DFT results

1. hydroxylated α-cristobalite SiO2(101) surface (4.9 ≡Si–OH per nm²) with HF added at 2.5 per nm², one impact of a neutral 50 eV Ar atom, vertical incidence, aimed 0.1 Å from the highest Si, line passing 0.65 Å from an F at z = +0.4 Å and 0.10 Å from an Si at z = −1.1 Å (z up from the top), slab 0 K, depth below the host's top atom, negative above: r2SCAN molecular dynamics (remark: one trajectory, not a mean) projectile–nearest-atom separation at 0.8 fs 3.24 angstrom, projectile–nearest-atom separation at 5 fs 2.60 angstrom, projectile–nearest-atom separation at 9.2 fs 1.99 angstrom, projectile–nearest-atom separation at 13.4 fs 1.51 angstrom, projectile–nearest-atom separation at 16.1 fs 1.42 angstrom, projectile–nearest-atom separation at 19.2 fs 1.60 angstrom